Relaxed structures from a DFT study of interstitial Li at the perfect screw dislocation in SiC (F-43m)

They can include metastable forms and reference structures, such as a clean host or a free molecule. Learned potentials proposed many of the starting structures, and made any amorphous part.

The defect in the dipole's cell (C288LiSi288, charge -1), relaxed in r2SCAN:
577
Lattice="16.3671 -15.1168 1.5399 15.8743 15.1168 -1.5401 0 0 12.3218" pbc="T T T"
Si 23.152 7.87 -0.742
C 10.642 7.188 -0.572
C 21.359 7.275 -0.587
Si 10.643 5.307 -0.521
Si 12.423 7.83 -0.465
Si 19.55 10.426 -0.458
C 14.235 4.705 -0.383
C 19.582 4.756 -0.437
Si 16.01 5.355 -0.378
C 16.001 7.242 -0.41
Si 17.779 7.89 -0.438
C 12.422 9.713 -0.436
C 17.772 9.778 -0.397
Si 14.193 10.365 -0.364
Si 14.262 2.819 -0.275
C 14.177 12.249 -0.252
Si 15.937 12.909 -0.22
C 10.92 -0.394 0.046
Si 26.028 0.232 0.013
Si 31.337 0.304 0.02
C 15.882 14.795 -0.026
Si 4.423 0.37 0.069
C 19.767 -2.813 0.306
Si 10.875 -2.282 0.296
Si 23.042 0.412 0.257
C 4.374 2.249 0.299
Si 21.545 -2.158 0.354
Si 27.693 2.784 0.351
C 9.126 -2.991 0.524
C 25.922 2.138 0.475
Si 6.147 2.87 0.504
Si 9.094 -4.819 0.604
C 6.143 4.754 0.582
C 23.405 -5.345 0.663
Si 24.06 5.353 0.711
C 24.063 7.239 0.747
C 7.283 -5.362 0.845
Si 7.938 5.34 0.813
C 7.945 7.225 0.768
Si 25.202 -4.756 0.917
C 22.257 4.791 0.929
Si 9.742 7.819 0.93
C 25.198 -2.883 1.003
Si 22.26 2.929 1.021
Si 20.461 7.91 0.989
C 20.459 9.801 1.036
Si 5.422 -2.136 1.146
C 8.27 -0.463 1.121
C 9.804 2.142 1.074
C 11.553 4.679 1.064
Si 13.332 5.324 1.131
Si 18.684 5.381 1.11
C 13.325 7.209 1.093
C 18.679 7.27 1.085
Si 15.101 7.858 1.13
Si 11.524 10.334 1.095
C 3.652 -2.798 1.202
Si 26.964 -2.263 1.228
C 20.494 2.247 1.219
Si 11.576 2.793 1.175
C 16.907 4.735 1.171
C 15.094 9.744 1.167
Si 16.867 10.396 1.17
C 15.161 2.192 1.302
Si 16.928 2.847 1.278
C 16.843 12.282 1.283
C 26.929 -0.379 1.525
C 18.734 -0.293 1.532
Si 9.946 0.265 1.461
Si 15.219 0.304 1.503
Si 20.475 0.349 1.454
C 13.467 -0.353 1.552
C 5.32 -0.256 1.577
Si 1.753 0.339 1.551
Si 28.683 0.272 1.575
Si 13.516 -2.238 1.745
C 15.411 -12.924 1.754
Si 17.175 -12.268 1.775
C 17.078 -2.835 1.764
Si 18.846 -2.177 1.778
C 28.617 2.162 1.829
Si 3.475 2.876 1.842
C 17.155 -10.38 1.88
Si 13.578 -9.794 1.923
Si 18.931 -9.733 1.941
Si 15.347 -7.258 1.92
C 15.335 -5.372 1.882
Si 17.111 -4.721 1.879
C 11.752 -2.89 1.852
C 11.799 -10.437 1.993
C 13.568 -7.905 1.958
C 18.926 -7.846 1.966
C 20.707 -5.315 2.012
Si 11.764 -4.774 1.959
C 22.503 -2.783 2.039
Si 8.18 -2.25 2.011
Si 9.984 -7.286 2.127
Si 20.711 -7.204 2.061
C 9.985 -5.407 2.124
Si 22.503 -4.687 2.137
Si 6.998 0.445 2.106
C 7.053 2.308 2.097
Si 24.983 2.825 2.138
C 24.981 4.713 2.18
Si 23.153 7.884 2.34
Si 6.376 -4.694 2.447
C 8.86 4.694 2.428
C 26.117 -5.431 2.473
C 6.386 -2.792 2.541
Si 24.309 -2.245 2.548
Si 8.859 2.804 2.493
Si 21.354 5.408 2.507
C 10.644 7.19 2.512
C 21.358 7.289 2.496
Si 23.04 0.514 2.59
C 23.174 2.38 2.552
C 19.577 4.764 2.643
Si 10.648 5.309 2.561
Si 12.425 7.829 2.617
Si 17.778 7.888 2.643
C 12.424 9.711 2.646
Si 19.549 10.421 2.623
C 27.892 -2.903 2.747
C 14.231 4.7 2.698
Si 16.008 5.352 2.703
C 16 7.239 2.671
C 17.77 9.775 2.684
Si 14.195 10.364 2.717
Si 2.731 -2.175 2.808
Si 29.648 -2.242 2.85
C 12.479 2.158 2.78
C 17.82 2.227 2.838
Si 14.254 2.813 2.807
Si 19.589 2.876 2.752
C 14.181 12.249 2.829
Si 15.94 12.909 2.862
C 21.383 -0.256 3.042
Si 12.531 0.277 3.043
Si 17.849 0.338 3.032
C 10.728 -0.377 3.132
C 29.619 -0.356 3.055
C 2.636 -0.292 3.056
C 16.107 -0.324 3.07
Si 26.074 0.267 3.149
Si 31.359 0.304 3.092
Si 4.368 0.361 3.141
C 15.889 14.795 3.06
C 18.078 -12.891 3.292
Si 14.508 -12.302 3.332
C 14.414 -2.868 3.301
Si 16.175 -2.209 3.267
C 14.482 -10.412 3.438
Si 16.256 -9.762 3.43
C 18.014 -5.338 3.446
Si 14.438 -4.753 3.414
C 19.763 -2.798 3.384
Si 10.833 -2.253 3.376
Si 21.538 -2.132 3.443
C 4.373 2.251 3.38
Si 27.702 2.793 3.43
C 19.829 -10.358 3.488
C 16.246 -7.874 3.461
Si 12.671 -7.285 3.516
Si 18.026 -7.226 3.489
C 12.665 -5.401 3.485
Si 19.797 -4.689 3.506
C 24.375 -0.444 3.457
C 25.931 2.149 3.543
Si 10.896 -9.803 3.579
Si 21.609 -9.725 3.627
C 10.891 -7.921 3.623
C 21.609 -7.845 3.634
C 9.045 -2.819 3.601
Si 6.137 2.925 3.594
C 23.408 -5.364 3.739
Si 9.064 -4.743 3.682
C 6.139 4.783 3.669
Si 23.403 -7.246 3.791
Si 24.052 5.349 3.787
C 7.946 7.228 3.85
C 24.06 7.238 3.825
C 7.278 -5.341 3.927
Si 7.942 5.345 3.895
Si 25.222 -4.818 3.977
C 25.25 -2.985 4.045
C 22.244 4.798 4.02
Si 9.743 7.821 4.018
Si 22.249 2.924 4.094
C 11.547 4.67 4.148
Si 20.456 7.91 4.073
C 20.452 9.795 4.121
Si 5.424 -2.157 4.225
C 9.785 2.115 4.177
Si 13.329 5.319 4.214
Si 18.681 5.383 4.193
C 13.323 7.206 4.175
C 18.676 7.27 4.167
Si 15.101 7.857 4.212
C 15.095 9.744 4.249
Si 11.525 10.331 4.178
C 3.651 -2.808 4.282
Si 27.002 -2.286 4.293
C 20.479 2.257 4.294
Si 11.566 2.779 4.266
C 16.905 4.736 4.254
Si 16.868 10.397 4.251
C 15.159 2.192 4.382
Si 16.926 2.849 4.359
C 16.846 12.284 4.365
Si 20.478 0.361 4.517
C 13.463 -0.356 4.603
C 27.04 -0.398 4.561
C 5.261 -0.29 4.634
C 18.727 -0.285 4.6
Si 1.76 0.339 4.642
Si 15.211 0.303 4.568
Si 28.741 0.27 4.639
Si 6.98 0.419 4.623
Si 9.9 0.241 4.72
C 15.418 -12.924 4.834
C 17.076 -2.833 4.846
Si 13.511 -2.241 4.814
Si 17.18 -12.268 4.855
C 11.747 -2.896 4.91
Si 18.842 -2.169 4.858
C 28.624 2.158 4.903
Si 3.476 2.877 4.926
C 17.157 -10.382 4.961
Si 13.579 -9.792 5.005
Si 18.931 -9.735 5.021
C 13.569 -7.904 5.041
C 18.924 -7.851 5.046
Si 15.347 -7.257 5.002
C 15.334 -5.371 4.965
Si 11.761 -4.779 5.028
Si 17.11 -4.72 4.961
C 11.801 -10.432 5.075
Si 20.707 -7.215 5.139
C 20.699 -5.331 5.088
C 22.484 -2.83 5.092
Si 9.981 -7.288 5.19
C 9.981 -5.407 5.174
Si 22.491 -4.713 5.208
C 24.36 -0.463 5.154
C 7.043 2.241 5.155
Si 24.952 2.796 5.189
Si 8.174 -2.301 5.269
C 24.965 4.695 5.254
Si 23.15 7.874 5.422
Si 6.366 -4.707 5.537
Si 24.295 -2.308 5.464
C 8.85 4.69 5.508
C 26.116 -5.427 5.561
C 6.367 -2.82 5.644
C 8.263 -0.471 5.608
C 23.142 2.286 5.572
Si 8.84 2.798 5.572
Si 10.643 5.306 5.643
Si 21.351 5.411 5.586
C 10.642 7.189 5.595
C 21.355 7.288 5.58
C 19.575 4.765 5.727
Si 12.423 7.829 5.699
Si 17.779 7.89 5.725
C 12.422 9.712 5.728
Si 19.551 10.426 5.706
C 27.893 -2.908 5.829
Si 19.588 2.878 5.828
C 14.236 4.705 5.781
Si 16.01 5.355 5.786
C 16.002 7.242 5.754
C 17.772 9.779 5.767
Si 14.193 10.363 5.799
Si 2.736 -2.17 5.89
Si 29.649 -2.244 5.932
C 12.498 2.161 5.863
C 17.819 2.227 5.921
Si 14.262 2.819 5.889
C 14.178 12.248 5.912
Si 15.937 12.908 5.944
Si 22.998 0.459 6.02
C 29.627 -0.359 6.138
C 2.666 -0.286 6.146
C 21.303 -0.321 6.056
Si 26.019 0.228 6.058
Si 12.614 0.277 6.123
Si 17.846 0.338 6.108
C 15.884 14.794 6.14
C 10.92 -0.394 6.21
C 16.094 -0.322 6.153
Si 31.36 0.304 6.177
Si 4.425 0.37 6.232
Si 16.171 -2.208 6.348
C 18.079 -12.891 6.376
Si 14.511 -12.301 6.412
C 14.405 -2.864 6.382
C 14.483 -10.413 6.518
Si 16.256 -9.763 6.511
C 16.246 -7.877 6.542
C 18.011 -5.345 6.526
Si 14.432 -4.751 6.495
C 19.753 -2.819 6.46
Si 10.876 -2.282 6.458
Si 21.525 -2.169 6.499
C 4.376 2.25 6.461
Si 27.681 2.77 6.498
C 19.829 -10.356 6.571
Si 12.664 -7.284 6.597
Si 18.024 -7.23 6.569
C 12.656 -5.397 6.566
Si 19.792 -4.702 6.585
C 25.895 2.111 6.592
Si 10.884 -9.808 6.657
Si 21.608 -9.718 6.717
C 10.879 -7.914 6.702
C 21.609 -7.839 6.718
C 9.127 -2.99 6.687
Si 6.148 2.871 6.665
C 6.144 4.756 6.743
C 23.404 -5.355 6.816
Si 9.094 -4.818 6.766
Si 23.404 -7.239 6.873
Si 24.059 5.343 6.865
C 7.944 7.231 6.93
C 24.062 7.232 6.907
C 7.283 -5.359 7.008
Si 25.201 -4.761 7.045
Si 7.939 5.344 6.975
C 25.198 -2.883 7.086
C 22.253 4.788 7.088
Si 9.736 7.837 7.09
C 9.804 2.144 7.236
Si 22.259 2.921 7.16
C 11.553 4.682 7.228
C 18.679 7.271 7.25
Si 20.461 7.911 7.156
C 20.459 9.801 7.202
Si 5.422 -2.135 7.309
C 8.27 -0.461 7.283
Si 11.576 2.795 7.339
C 16.908 4.736 7.337
Si 13.332 5.326 7.295
Si 18.684 5.382 7.276
C 13.324 7.211 7.257
Si 15.101 7.859 7.294
C 15.092 9.745 7.331
Si 11.516 10.346 7.254
Si 16.865 10.396 7.333
C 3.652 -2.798 7.366
Si 26.974 -2.267 7.355
C 20.49 2.246 7.366
Si 16.93 2.848 7.444
C 16.84 12.282 7.448
C 15.162 2.192 7.467
C 26.951 -0.391 7.582
Si 9.946 0.266 7.623
Si 20.465 0.348 7.583
C 13.467 -0.353 7.718
C 5.32 -0.255 7.74
C 18.729 -0.297 7.683
Si 1.754 0.339 7.715
Si 15.219 0.305 7.672
Si 28.694 0.267 7.694
C 15.416 -12.925 7.916
Si 17.178 -12.267 7.937
C 17.078 -2.837 7.925
Si 13.516 -2.239 7.908
Si 18.847 -2.179 7.939
C 17.156 -10.38 8.042
C 15.333 -5.374 8.043
Si 17.11 -4.722 8.04
C 11.752 -2.891 8.014
C 28.602 2.154 7.981
Si 3.476 2.877 8.004
C 11.789 -10.448 8.15
Si 13.572 -9.8 8.082
Si 18.931 -9.733 8.102
C 13.565 -7.91 8.119
C 18.925 -7.847 8.126
Si 15.344 -7.261 8.081
Si 11.763 -4.776 8.121
Si 20.709 -7.206 8.221
C 20.704 -5.322 8.169
C 22.499 -2.803 8.166
Si 8.18 -2.249 8.173
Si 9.982 -7.29 8.288
C 9.984 -5.409 8.286
Si 22.498 -4.692 8.289
Si 6.998 0.446 8.268
C 7.053 2.31 8.258
Si 24.972 2.79 8.272
C 24.977 4.69 8.332
Si 23.059 0.444 8.351
Si 23.155 7.877 8.5
C 26.103 -5.401 8.628
Si 6.376 -4.694 8.61
Si 24.314 -2.24 8.605
C 8.859 4.698 8.589
C 6.386 -2.792 8.704
C 23.177 2.3 8.661
Si 8.859 2.807 8.655
Si 10.645 5.318 8.722
Si 21.363 5.39 8.669
C 10.638 7.205 8.673
C 21.362 7.277 8.661
C 19.583 4.757 8.806
C 16 7.24 8.833
Si 12.421 7.838 8.778
Si 17.778 7.888 8.806
C 12.415 9.721 8.808
C 17.77 9.775 8.846
Si 19.548 10.421 8.785
C 27.875 -2.892 8.901
C 24.44 -0.484 8.913
C 12.48 2.158 8.942
Si 19.601 2.869 8.91
C 14.231 4.701 8.86
Si 16.008 5.353 8.866
Si 14.188 10.369 8.879
Si 2.728 -2.175 8.972
Si 29.635 -2.239 9.009
C 17.831 2.223 9.002
Si 14.255 2.813 8.97
C 14.167 12.254 8.992
Si 15.929 12.91 9.025
C 21.437 -0.252 9.132
C 29.594 -0.354 9.208
C 2.633 -0.292 9.222
C 16.123 -0.323 9.237
Si 26.066 0.208 9.202
Si 12.531 0.277 9.206
Si 17.873 0.335 9.2
C 15.871 14.796 9.223
C 10.728 -0.377 9.295
Si 31.343 0.304 9.252
Si 4.366 0.361 9.304
Si 16.182 -2.209 9.431
C 18.078 -12.891 9.455
Si 14.498 -12.305 9.491
C 14.418 -2.868 9.463
C 19.78 -2.796 9.54
Si 10.833 -2.254 9.538
C 4.373 2.251 9.541
C 14.477 -10.415 9.598
C 19.83 -10.356 9.65
Si 16.254 -9.763 9.591
C 16.245 -7.875 9.622
Si 18.026 -7.225 9.65
C 12.665 -5.404 9.646
C 18.018 -5.337 9.606
Si 14.438 -4.754 9.575
Si 21.571 -2.128 9.581
Si 27.679 2.772 9.593
Si 10.889 -9.816 9.737
Si 12.668 -7.29 9.677
Si 19.803 -4.686 9.665
C 25.899 2.113 9.699
Si 21.609 -9.721 9.788
C 10.888 -7.93 9.782
C 21.609 -7.841 9.795
Si 9.064 -4.745 9.843
C 9.045 -2.821 9.762
Si 6.137 2.926 9.756
C 6.139 4.786 9.831
C 23.405 -5.352 9.898
Si 24.059 5.333 9.942
Si 23.402 -7.234 9.953
C 7.944 7.236 10.011
C 24.062 7.226 9.983
C 7.279 -5.346 10.088
Si 25.206 -4.77 10.141
Si 7.942 5.351 10.056
C 25.22 -2.925 10.199
C 22.266 4.75 10.175
Si 9.737 7.839 10.179
Si 20.458 7.904 10.233
C 9.784 2.116 10.337
Si 22.268 2.86 10.26
C 11.546 4.673 10.306
C 13.322 7.209 10.334
C 18.678 7.266 10.328
C 20.453 9.791 10.281
Si 11.514 10.346 10.343
C 3.65 -2.809 10.444
Si 5.423 -2.157 10.386
Si 11.565 2.78 10.425
C 16.908 4.734 10.414
Si 13.328 5.322 10.374
Si 18.685 5.377 10.354
Si 15.1 7.859 10.372
C 15.093 9.746 10.408
Si 16.867 10.398 10.411
Si 26.974 -2.267 10.455
Li 24.013 0.691 10.454
C 15.164 2.191 10.543
C 20.498 2.245 10.456
Si 16.932 2.846 10.52
C 16.843 12.285 10.524
C 26.981 -0.39 10.72
Si 15.219 0.303 10.731
Si 20.566 0.36 10.667
C 13.468 -0.356 10.764
C 5.26 -0.29 10.796
C 18.789 -0.286 10.764
Si 1.75 0.339 10.805
Si 28.697 0.267 10.798
Si 6.979 0.419 10.784
Si 9.899 0.241 10.88
C 15.41 -12.925 10.994
Si 17.175 -12.269 11.015
C 17.089 -2.831 11.007
Si 13.514 -2.242 10.975
Si 18.864 -2.171 11.018
C 17.155 -10.382 11.121
C 15.337 -5.371 11.126
Si 17.115 -4.718 11.121
C 11.749 -2.897 11.07
C 28.611 2.157 11.067
Si 3.474 2.877 11.086
C 11.791 -10.446 11.235
Si 13.573 -9.799 11.165
Si 18.931 -9.733 11.182
C 13.566 -7.908 11.202
C 18.926 -7.848 11.206
Si 15.346 -7.259 11.163
Si 11.762 -4.78 11.188
Si 9.982 -7.293 11.349
Si 20.711 -7.207 11.3
C 9.981 -5.411 11.335
C 20.706 -5.321 11.25
C 22.498 -2.8 11.258
C 7.043 2.241 11.316
Si 22.499 -4.688 11.37
Si 8.173 -2.301 11.429
Si 24.979 2.816 11.404
C 24.971 4.702 11.423
C 26.103 -5.4 11.728
Si 6.366 -4.71 11.697
Si 24.306 -2.235 11.676
Si 8.839 2.799 11.732
C 8.85 4.69 11.667
Si 21.36 5.393 11.739
C 6.367 -2.822 11.804
C 8.262 -0.472 11.769
C 23.166 2.223 11.784
C 27.872 -2.893 12
Si 2.733 -2.169 12.05
C 24.43 -0.481 11.994
C 12.498 2.161 12.021
Si 19.6 2.867 11.991
Si 29.631 -2.239 12.098
C 17.828 2.223 12.081
C 29.588 -0.355 12.311
C 2.663 -0.286 12.304
C 16.11 -0.321 12.309
C 21.36 -0.306 12.283
Si 12.614 0.276 12.281
Si 17.872 0.335 12.265
C 18.075 -12.891 12.535
C 14.409 -2.863 12.542
Si 16.177 -2.207 12.507
Si 14.502 -12.303 12.572
C 14.48 -10.414 12.678
C 19.829 -10.355 12.731
Si 16.255 -9.763 12.671
C 16.247 -7.876 12.703
Si 18.026 -7.227 12.73
C 12.657 -5.396 12.727
C 18.015 -5.342 12.688
Si 14.435 -4.75 12.655
Si 19.798 -4.695 12.747
Si 10.891 -9.806 12.821
Si 12.666 -7.283 12.758
Si 21.608 -9.716 12.878
C 10.881 -7.913 12.863
C 21.609 -7.836 12.88
Si 23.403 -7.231 13.036
